First-principles data

Zr2VCo2Cu [P21/m] / PET-OMat-S (machine-learned potential) / volume 15 Å³/atom